{"formula": "pristine copper (111) substrate", "case": "C atom (bonded to 2 H, C and Ru) of intact adsorbed RuCpEt(CO)2, adsorbed at a surface density of 1.14 × 10¹⁴ per cm²", "xc": "PBEsol ΔSCF on r2SCAN+rVV10 geometries", "remark": "its lab check passed, but had no case like this", "C 1s core-level binding energy relative to E_F (calibrated against one experimental peak) [eV]": 284.20}
{"formula": "clean AlSb(110) surface", "case": "neutral N atom on Sb's site, 1.61 nm² supercell", "xc": "r2SCAN+rVV10", "remark": "this method missed its lab check", "ΔE_seg(L6→L1, the top layer), negative for favourable segregation [eV]": -0.97, "E_seg (layer 6 → layer 2), negative if favorable [eV]": -0.62, "energy change on moving the atom from the sixth layer to the third layer [eV]": 0.04, "segregation energy from the sixth to the fourth atomic layer, negative if favourable [eV]": -0.09}
{"formula": "wurtzite AlN", "sg": "P63mc", "case": "Si on Al's site next to Zn on Al's site, in its lowest form at each charge", "xc": "HSE06", "remark": "not checked against measurements", "ΔE_form at ε_vol = -1.5% (hydrostatic), q = +1, E_F at VBM [meV]": 10, "ΔE_form at ε_vol = +1.5% (hydrostatic), q = +1, E_F at VBM [meV]": -12, "E_form(ε_biax = -2%) − E_form(ε_biax = 0), (001) plane, q = +1, E_F = E_V [meV]": -61, "E_form(ε_biax = +2%) − E_form(ε_biax = 0), (001) plane, q = +1, E_F = E_V [meV]": 76, "strain-induced shift in formation energy for the lowest-energy defect orientation, uniaxial stress along [100], -1% strain, q = +1, E_F = E_VBM [meV]": -20, "strain-induced shift in formation energy for the lowest-energy defect orientation, uniaxial stress along [100], +1% strain, q = +1, E_F = E_VBM [meV]": 9}
{"formula": "the gas-phase dissociation TeMe(NHtBu) → Te(NHtBu) + CH3", "xc": "ωB97M-V//ωB97X-D3(BJ)", "remark": "not checked against measurements", "BDE(0 K) [eV]": 2.14}